Simulation summary

a 5-layer stack of InSe in AbbA CaaC AbbA BccB CaaC stacking (sites lettered from the bottom, anions in capitals) was studied in r2SCAN+rVV10, where its spacing between the facing atomic planes of layers 1 and 2 (from the bottom) equals 3.123 Å, its spacing between the facing atomic planes of layers 2 and 3 (from the bottom) equals 3.111 Å, its spacing between the facing atomic planes of layers 3 and 4 (from the bottom) equals 3.111 Å and its spacing between the facing atomic planes of layers 4 and 5 (from the bottom) equals 3.121 Å.
Within optB86b-vdW, a 3-layer stack of α-In2Se3-type In2S3 (fourfold side up) in AcBbA BaCcB CbAaC stacking (sites lettered from the bottom, anions in capitals) (remark: not checked against measurements; rough, as the gap is nearly or fully closed) is found to have a spacing between the facing atomic planes of layers 1 and 2 (from the bottom) of 2.955 Å and a spacing between the facing atomic planes of layers 2 and 3 (from the bottom) of 2.955 Å.
Within LDA, 6L WSe2 (AbA/CaC/AbA/BcB/AbA/BcB) (sites lettered from the bottom, anions in capitals) (remark: not checked against measurements) is found to have a spacing between the facing atomic planes of layers 1 and 2 (from the bottom) of 3.078 Å, a spacing between the facing atomic planes of layers 2 and 3 (from the bottom) of 3.087 Å, a spacing between the facing atomic planes of layers 3 and 4 (from the bottom) of 3.087 Å, a spacing between the facing atomic planes of layers 4 and 5 (from the bottom) of 3.087 Å and a spacing between the facing atomic planes of layers 5 and 6 (from the bottom) of 3.079 Å.